We ran HSE06 on Ca on Zr's site next to La on Zr's site in monoclinic ZrO2 in P21/c (remark: shallow levels aren't counted) and found that its lowest charge at which the defect is stable is -3 e.